{"compound": "orthorhombic PtRhRu2", "space_group": "Pmm2, no. 25", "method": "PBEsol", "bulk modulus K [GPa]": 321}
{"compound": "monoclinic Al2In4As3Sb3", "space_group": "Cm, no. 8", "method": "PET-MAD-S 1.6 (machine-learned potential)", "bulk modulus K [GPa]": 51}